Computed values

RPBE//rev-vdW-DF2 predicts that CH3C(O)O(ads) → CH2C(O)O(ads) + H(ads) on the Ir(111) surface (remark: not checked against measurements) has a reaction energy with each species adsorbed separately of 0.81 eV.
PBE0-D3(BJ)/SMD//B3LYP-D4 predicts that Al-O bond breaking by H3PO4(aq) in Al2O3 modeled as an Al(OH)2(H2O)-OAl(OH)2(H2O) cluster (3 further explicit waters, etchant at 1 mol/L, a path on which the metal first binds the new group) (remark: this method missed its lab check; includes the metal's uptake of water; the metal may hold too few waters; forms with a further bridge, which can be much lower, were left out) has a free energy of the pre-reaction complex with respect to the isolated reactants at 25 °C of -20.5 kJ/mol, a ΔG_TS1 relative to the sum of the isolated reactants (Al–O bond making, T = 25 °C) of -2.8 kJ/mol, a ΔG(INT) relative to isolated reactants (bond unbroken, new metal-bound group other than H₂O, T = 25 °C) of -63.3 kJ/mol, a free energy of the second transition state (Al–O bond breaking) relative to the isolated reactants at 25 °C of -17.1 kJ/mol and a Gibbs free energy change from the separated reactants to the product complex at 25 °C of -50.0 kJ/mol.
r²SCAN-D4//PBE0-D3(BJ) predicts that the gas-phase reaction In(OiPr)3 → InH(OiPr)2 + Me2CO (remark: not checked against measurements) has a ΔH‡_298K for a single step of 107.1 kJ/mol.
DD-PBE0 on HSE06 geometries predicts that Hf on In's site next to a vacancy of Zn in InGaZnO4 (space group P2/m) (Ga and Zn ordered in rows, charge 0, spin 1/2, on the In site with 6 O at a mean 2.19 Å, about C1 symmetry, nucleus: Ga with 4 O at 1.84 to 1.88 Å, 2.42 Å from the atom with the most spin) (remark: this charge is never the stable one) has a net spin within the atom's Voronoi cell of -0.005 electrons.
r²SCAN predicts that S bound to the Si vacancy in TiSi2 (space group Fddd, #70) (S next to 5 Ti and 7 Si) (remark: not checked against measurements) has an Eb of interstitial S to the vacancy (no ZPE, Eb > 0 for attraction) of 4.94 eV and an interstitial S–vacancy binding energy including zero-point energy (positive = attractive) of 4.94 eV.
r²SCAN predicts that Al2O3 (space group R-3c, #167) (corundum-type structure, in tension along [2-1-13], other stresses relaxed) (remark: this method missed its lab check) has an ideal tensile strength (first maximum of the true stress) of 26.9 GPa and a σ_ideal/E of 0.062.
transition-state theory on optB88-vdW//r²SCAN+rVV10 predicts that the reaction [C5HF6O2]* + MoCl5 → Cl* + [C5HF6O2]MoCl4 at a full inhibitor layer of hexafluoroacetylacetone (enol) (bound by Hhfac + NH2* → C5HO2F6* + NH3; 1.7 per nm²) on amorphous Si3N4 film surface with NH2 and NH site densities of 4.3 and 4.3 nm⁻², respectively (1.16 nm² cell, gas at 10 Pa) (remark: not checked against measurements; a higher saddle may lie on the way; its edge-sharing tetrahedra may be unusually reactive; one patch of a glass that a learned potential made; the slab has a lower form; with estimated vibrations) has a log10 of the net rate per site in s⁻¹ at 250 °C, for this reaction in the absence of competing ones of -15.9, a log10 of the net rate per site in s⁻¹ at 400 °C, for this reaction in the absence of competing ones of -12.7 and a log10 of the net rate per site in s⁻¹ at 550 °C, for this reaction in the absence of competing ones of -10.6.
r²SCAN-D4//PBE0-D3(BJ) gives the gas-phase reaction [Mo(OEt)5]2 → 2 Mo(OEt)5 (remark: not checked against measurements; a ground state's spin is unsure) a dissociation enthalpy at 298 K of 130.5 kJ/mol.
r²SCAN+rVV10 predicts that a C atom (bonded to H and 2 C, and to Ta of the surface; C-C 1.37 to 1.49 Å, C-surface Ta 2.78 Å; one of 2 alike) of intact adsorbed pyridine on uncovered, distorted (100) face of TaN in its cubic phase (coverage 0.65 per nm²) (remark: the thin slab distorts; the surface is metastable, as it has a lower form) has a bonded C–H distance of 1.09 Å and a height relative to the topmost heavy atom of the surface before adsorption of 1.9 Å.
r²SCAN-D4/SMD//B3LYP-D4 with no outer waters gives the aqueous conversion of [YF(OH)(H2O)6]⁺ (dodecahedral, singlet) to [YF(OH)(H2O)4]⁺ (octahedral, singlet) (balanced by liquid water) (remark: not checked against measurements) a ΔG° at 25 °C of 5.0 kJ/mol.
GGA-PBEsol gives w-BeO with a 180° domain wall on (31-40) (an IDB* with a kink every 3½ cells, whose step moves those kinks, at -4% biaxial strain across the polar axis) (remark: not checked against measurements) a domain wall energy of 296 mJ/m², an Ea for one-step motion of the whole domain wall, per unit area of 181.7 mJ/m² and a difference in polarization between the domains on either side of the wall of 275.1 μC cm⁻².
ωB97X-D3(BJ) gives the gas-phase reaction HfCp2Cl2 + Si(NH2)3 → HfCp2Cl + SiCl(NH2)3 (second reactant: a molecular model of a K centre, which is a threefold Si with an unpaired electron; surface modeled: silicon nitride) a R_Hf–Cl (reacting bond in reactant 1) of 2.41 Å, a Hf–Cl Mayer bond order in the first reactant (reacting bond) of 1.03 and a Hirshfeld stockholder charge of the first reactant's hafnium atom of 0.51 e.
r²SCAN+rVV10 predicts that Ir_2/O-TiN(111) (full O layer on the next N sites) (lowest flat-lying form) (remark: an idealized termination) has a shortest intracluster Ir–Ir distance of 2.29 Å, a min. distance to a surface oxygen atom of 1.96 Å, a Q_Bader of the cluster of 0.15 e, a net spin magnetization of the cluster by Hirshfeld partitioning of 2.8 μB and a cluster–support adhesion energy, E_adh (gas-phase cluster fixed in the adsorbed geometry as reference, positive for binding) of 2.26 eV.
optB88-vdW//rev-vdW-DF2 gives the reaction Al(CH3)2Cl* → Al(CH3)Cl* + CH3* on Al/Co-terminated CoAl(110) precovered with 1.9 (EtCp) per nm² (1.6 nm² cell) (remark: the same calculation in rev-vdW-DF2 missed its lab check on clean surfaces' barriers; the program warned about an electronic state; it may split as it lands) an activation energy from the adsorbed reactant of 0.40 eV.
r²SCAN+SOC + Boltzmann transport with a constant relaxation time gives TaMo2B2 (space group P4/mbm) (r2SCAN structure) (remark: the same calculation in r2SCAN missed its lab check on Hall coefficients for a constant mean free path) an ordinary low-field Hall coefficient RH for B ∥ a at 295 K (negative for electrons) of -4.21 ×10⁻¹⁰ m³/C, a RH (ordinary, B → 0, B ∥ c, T = 295 K, negative if electron-like) of -4.32 ×10⁻¹⁰ m³/C and a low-field ordinary Hall constant at 295 K, averaged over field directions (positive if hole-like) of -4.25 ×10⁻¹⁰ m³/C.
ωB97M-V/SMD//B3LYP-D4 gives the cleavage of the Si–Si bond in the Si cluster model Si(OH)3-SiH3 by aqueous HF2⁻ (3 further explicit waters, etchant at 1 mol/L, associative path) (remark: this method missed its lab check) a ΔG‡(25 °C, largest rise from reactants or any earlier minimum) of 46.7 kJ/mol, a per-bond log10 TST rate (rate in s⁻¹) for 1 M etchant at T = 25 °C of 4.6 and a log10 of the dilute-limit bimolecular TST rate constant per bond in M⁻¹ s⁻¹ at 25 °C of 4.6.